Computed values

(011) twin boundary in monoclinic HfO2 with Zr substituted on a Hf site, charge 0, one solute atom per 1.13 nm² / HSE06 (remark: not checked against measurements) / E_seg,min (from a substitutional site in bulk HfO2, negative if bound) -0.06 eV